At the HISS level, the +2 charge state of the peroxide created when holes self-trap in amorphous 3:1:2 In-Ga-Zn oxide (on atoms within a few Å of an O site at the top of the valence band, originally bonded to Ga at 1.97 Å, Zn at 1.97 Å, Zn at 2.01 Å, Zn at 2.03 Å) (remark: a learned potential made the glass; not checked against measurements, and a related check on crystals missed; a single hole may be bound too weakly; one site in one model) shows an effective U of the defect of -0.98 eV. According to r2SCAN-D4//ωB97X-D3(BJ), the gas-phase dissociative electron attachment e⁻ + Ni(CO)(PF3) → Ni(CO) + PF3⁻ (remark: not checked against measurements) has a thermodynamic threshold (T = 0 K) of 2.08 eV. At the ωB97M-V/SMD//B3LYP-D4 with 12 explicit outer waters level, the dissociation of [Ge(OH)$_3$(H$_2$O)$_2$]⁺ into [Ge(OH)$_4$], H$_2$O and H⁺ in water (remark: this method missed its lab check; the method's mean absolute error on like measurements is 1.6 log units) shows an acid ionization constant (pK_a) at 25 °C of -0.5 and a standard Gibbs free energy change for the reaction at 25 °C of -2.7 kJ/mol. According to r2SCAN ΔSCF on HSE06 geometries, an Al atom (bonded to 4 O at 1.74 to 1.80 Å; 1.9 Å into the amorphous Al2O3 from the interface) in a stack of bilayer of a-Al$_2$O$_3$ on top of a-InGaZnO$_4$ (remark: atoms' shifts narrowly missed their lab check; one small model of the interface; the frozen core made Al's shifts 12% off in test molecules) has an E$_B$ − ⟨E$_B$⟩ for Al 2p (average taken inside the amorphous Al$_2$O$_3$) of 0.01 eV. At the r2SCAN+rVV10 level, a surface Ru atom (bonded to 4 H and 9 Ru; 0.1 Å above the adsorbate-free surface's top heavy atom) beside reacted Br2 (split into 2 × Br (on Ru)) on Ru(0001), with a full layer of H in fcc hollows (coverage 0.99 per nm²) (remark: other products may be lower) shows a shortest Ru-H bond distance of 1.59 Å, a longest Ru–H bond length of 1.80 Å, a length of the shortest ruthenium–ruthenium bond of 2.68 Å and a maximum bond distance r$_{max}$(Ru–Ru) of 2.74 Å. According to r2SCAN-D4//PBE0-D3(BJ), the gas-phase reaction TiF3 → TiF2 + F has an enthalpy of reaction at 298 K of 624.4 kJ/mol. At the HSE06 level, H interstitial near the SiO$_2$–Si(110) interface (0.2 Å into the Si from interface 1, bonded to 1 Si at charge +1, bonded to 1 Si at charge -1) (remark: one site in one model; a metastable level; its depth differs with its charge; this method missed its lab check; includes rebonding) shows a mass-weighted distortion ΔQ (0/-1) of 8.5 amu^½ Å. At the B2GP-PLYP-D3(BJ)//ωB97X-D3(BJ) level, the gas-phase dissociation InH(NH2) → InH + NH2 (remark: not checked against measurements) shows a dissociation energy at 0 K of 1.61 eV. At the r²SCAN level, Ge-substituted wurtzite Al$_{0.67}$Sc$_{0.33}$N (cation-site fraction 6.25%) with compensating cation vacancies (cation-site fraction 2.08%) (stress-free, one quasi-random Al28Sc16Ge3N48 cell) shows an ε$_{11}$^S (static, ⊥ c) of 9.73 and a static k value along c at fixed strain of 13.40. According to PBE0-D3(BJ), gaseous HfCl2(OH)2 has a coordination bond length Hf-Cl, central atom to ligand of 2.341 Å, a coordination bond length Hf-O, central atom to ligand of 1.886 Å, an IAO atomic charge at the Hf centre of 1.46 e and a Bader charge of the central Hf atom of 2.60 e. At the r²SCAN level, zinc blende Al0.67Sc0.33N with La on 2.08% of the cation sites (stress-free, one quasi-random Al31Sc16LaN48 cell) (remark: not checked against measurements) shows a total energy difference with respect to the wurtzite phase of 112.1 meV per formula unit. At the ωB97M-V/SMD//B3LYP-D4 level, H$_3$O⁺-mediated Hf–O bond hydrolysis in Hf(OH)$_2$F–OHf(OH)$_3$ (HfO$_2$ cluster model) in aqueous solution (3 further explicit waters, etchant at 1 mol/L, hydrolysis) (remark: this method missed its lab check; includes the metal's uptake of water; the metal may hold too few waters; forms with a further bridge, which can be much lower, were left out) shows a free energy of the pre-reaction complex with respect to the isolated reactants at 25 °C of -145.9 kJ/mol, a Gibbs free energy of activation for Hf–O bond cleavage at 25 °C relative to the separated reactants of -79.8 kJ/mol and a Gibbs free energy of the product complex relative to the separated reactants at 25 °C of -98.1 kJ/mol. According to HSE06, Hg on a lattice site in Ge-I (net spin 1 μB at charge -1 and 0 μB at charge -2) (remark: such values missed their lab check) has a Franck–Condon energy E$_{FC}$ in final charge state -1, from the ground-state geometry of initial charge state -2 of 0.04 eV, a S$_{HR}$ in charge state -1, from the geometry of charge state -2 of 3.4, an effective mode energy in charge state -1, one-dimensional -1/-2 configuration coordinate of 12 meV, a Franck–Condon energy E$_{FC}$ in final charge state -2, from the ground-state geometry of initial charge state -1 of 0.06 eV, a S$_{HR}$ in charge state -2, from the geometry of charge state -1 of 4.1 and an effective mode energy in charge state -2, one-dimensional -1/-2 configuration coordinate of 14 meV. According to LDA, Ga-substituted wurtzite Al$_{0.67}$Sc$_{0.33}$N (16.7% cation-site substitution) ((0001) film at -3% biaxial strain, one quasi-random Al24Sc16Ga8N48 cell) (remark: not checked against measurements) has an ε$_{11}$^S (static, ⊥ c) of 9.85 and a static k value along c at fixed strain of 11.71. At the LAK on r2SCAN geometries level, an O atom (bonded to 1 In and 2 Ga; 2.57 Å from the defect) at an O vacancy holding one H (charge -1; as H on metal; the missing O was bonded to 1 In, 2 Ga and 1 Zn; nearest metals Ga at 1.8 Å, In at 2.5 Å, Ga at 2.5 Å, Zn at 2.7 Å and Zn at 2.9 Å) in amorphous InGaZnO$_4$ with a low mass density of 5.53 g cm⁻³ (remark: such values missed their lab check; a learned potential made the glass; it may ionize in a larger cell; metals trap two of the electrons, and in HSE06 such forms are almost never as stable as charge +1; includes a lasting rearrangement of the glass) shows an oxygen-17 quadrupolar coupling C_Q of 5.33 MHz. According to PBEsol, the band of the symmetric C-H stretch of CH3 bonded to Si (3 modes per cell) at the reacting site after the step O-H* + SiMe3(NMe2) → O-SiMe3* + HNMe2 on hydroxylated m-ZrO$_2$($\bar{1}$11) surface at a bridging OH coverage of 4.5 nm⁻² (1.3 nm² cell) (remark: such values missed their lab check in r2SCAN+rVV10; the product may have lower forms) has an intensity-weighted harmonic frequency ΣI_iω_i/ΣI_i of 2938 cm⁻¹. According to r2SCAN+rVV10, the reaction N-H* + RuCpEt(CO)2 → N-RuEt(CO)2* + CpH (RuCpEt(CO)2 = dicarbonyl(cyclopentadienyl)(ethyl)ruthenium) at a full inhibitor layer of acetylacetone (enol) (bound by Hacac + NH2* → C5H7O2* + NH3; 3.4 per nm²), less one molecule per cell, on amorphous Si$_3$N$_4$ film surface with NH$_2$ and NH site densities of 4.3 and 4.3 nm⁻², respectively (1.16 nm² cell) (remark: an unconfirmed saddle; one patch of a glass that a learned potential made; the slab has a lower form) has a reacting H-C distance at the transition state of 1.35 Å, a reacting Ru-N distance at the transition state of 2.13 Å, a reacting N-H distance at the transition state of 1.41 Å, a d(Ru–C)_TS, shortest of 5 reacting pairs of 2.45 Å and a reacting Ru-C distance at the transition state, longest of 5 of 3.91 Å. According to r²SCAN, O incorporated on the C sublattice adjacent to P incorporated on the Si sublattice in 4H-CSi [P6$_3$mc, no. 186] (in its lowest form at each charge) (remark: not checked against measurements) has a lowest principal value of the force dipole tensor at defect charge q = +1, Fermi level at the top of the valence band (positive when it dilates the crystal) of -9.4 eV, a middle eigenvalue of the elastic dipole tensor, charge state +1, E$_F$ at the valence band maximum (positive for lattice expansion) of -3.9 eV and a largest principal value of the elastic dipole tensor in charge state +1 with the Fermi level at the VBM (positive for lattice expansion) of 17.0 eV. According to HSE06-D3(BJ)//r2SCAN+rVV10 with a ωB97M-V cluster correction, the reaction O-SiH3* + H → O-SiH2* + H2 (hydrogen abstraction by a radical; following O-H* + SiH3(NiPr2) → O-SiH3* + HNiPr2; the grafted Si is bonded to one O of the surface) on α-cristobalite SiO2(101) with 4.9 single silanols per nm² (1.63 nm² cell) (remark: not checked against measurements; no other adsorption site was searched) has a reactant E$_{ad}$ (negative for exothermic adsorption) of -0.01 eV. According to rev-vdW-DF2, single Ag atom on unsupported 1H-phase TaS$_2$ monolayer with one substitutional O at an upper-face S site (at the transition state for passing through) has a deformation energy, E$_{def}$, of the 2D sheet of 3.94 eV. According to ωB97M-V/C-PCM//B3LYP-D4, the Si-C bond-breaking step in the wet etch of Si(OH)$_3$-CH$_3$ (cluster model of an organosilicate low-k dielectric) by aqueous OH⁻ with N(CH$_3$)$_4$⁺ (3 further explicit waters, etchant at 1 mol/L, its parts already together, associative path) (remark: this method missed its lab check; the change with temperature is unreliable; B3LYP-D4 and ωB97M-V disagree, so the saddle may be misplaced) has a per-bond log10 TST rate (rate in s⁻¹) for 1 M preassociated etchant at T = 80 °C of -5.2. At the HSE06 on r2SCAN+rVV10 geometries level, Ta,N-codoped t-HfO$_2$ (P42/nmc) with 12.5% Ta on the cation sublattice and 6.25% N on the anion sublattice (stress-free, one quasi-random Hf28Ta4O60N4 cell) (remark: the same calculation in r2SCAN+rVV10 missed its lab check; the tetragonal cell is distorted, and is tetragonal only on average) shows a relative energy with respect to the ferroelectric Pca2_1 phase of 52.7 meV per formula unit. At the r²SCAN level, an indium–oxygen divacancy in bixbyite In$_2$O$_3$ [Ia$\bar{3}$, no. 206] (charge -1, on the In site with 6 O at 2.13 to 2.23 Å, atom: In with 5 O at 2.10 to 2.14 Å, 2.4 Å from the defect) shows a ground-state partial charge on indium from Bader analysis of 1.86 e and a shift in the QTAIM atomic charge of In from its value in the defect-free crystal of -0.08 e. According to r2SCAN+rVV10, an F atom (in C4F5; bonded to C; F-C 1.37 Å; one of 4 alike) of reacted hexafluorobutadiene (split into F (on Ir) and C4F5 (on Ir and O)) on Ir(111) surface with a 1/4 ML (2×2) oxygen overlayer in fcc hollow sites (coverage 0.98 per nm²) (remark: other products may be lower) has a z − z(top heavy atom of the adsorbate-free surface) of 1.5 Å.